r2SCAN+SOC run on sodium tantalum sulfide (Na₃TaS₄) [I-42m], (100)-oriented surface, 9.2 Å film (remark: doubtful: it includes the strain energy of another functional's geometry) finished: E_surf = 0.44 J/m2
HSE06 run on Ti-Pd-Ag compound Ti₂Pd₂Ag [P4/mbm], (100)-oriented surface, 3.7 Å film (remark: doubtful: it includes the strain energy of another functional's geometry) finished: E_surf = 1.68 J/m2
WC run on Sr-Pd-Ag compound Sr₂Pd₂Ag [P4/mbm], (100)-oriented surface, 7.4 Å film (remark: doubtful: it includes the strain energy of another functional's geometry) finished: E_surf = 0.95 J/m2
SevenNet-l3i5 (machine-learned potential) run on hafnium tantalum niobium carbide (Hf₂Ta₂NbC₅) [I4/mmm], (001)-oriented surface, 11.2 Å film finished: E_surf = 1.95 J/m2
optB88-vdW run on niobium vanadium carbide (NbV₂C) [Cmcm], (010)-oriented surface, 8.8 Å film (remark: doubtful: it includes the strain energy of another functional's geometry) finished: E_surf = 2.96 J/m2
r2SCAN run on cesium scandium sulfide (CsScS₂) [R3m], (11-20)-oriented surface, 9.6 Å film finished: E_surf = 0.44 J/m2
vdW-DF2 run on Fe-Pt compound FePt [C2/m], (100)-oriented surface, 13.0 Å film (remark: doubtful: it includes the strain energy of another functional's geometry) finished: E_surf = 1.31 J/m2
revTPSS run on Rb₂SiH₅F(100) [I4mm], 11.4 Å film (remark: doubtful: it includes the strain energy of another functional's geometry) finished: E_surf = 0.17 J/m2